formula & symmetry & method & formation energy [eV/atom] \\
\hline
WOS$_2$ & P42$_1$2 & r2SCAN+D4 & -1.06 \\
Y$_3$Al$_4$C$_5$ & P3m1 & r2SCAN & -0.28 \\